DFT results

zinc-blende AlAs [F-43m], Te on As's site next to interstitial H, charge 0, C3v symmetry, local vibrational mode: the 2nd highest of 2, a bend or wag of H across its bond to Al, 2-fold degenerate by RPBE at r2SCAN's lattice → harmonic vibrational frequency (64-site supercell, single k-point) 724 1/cm